Calculated properties

HSE06 run on ordered HfS0.5Se1.5, freestanding sheet finished: computed maximum gap around the Fermi energy = 1.468 eV, computed energy gap between occupied and unoccupied states = 1.468 eV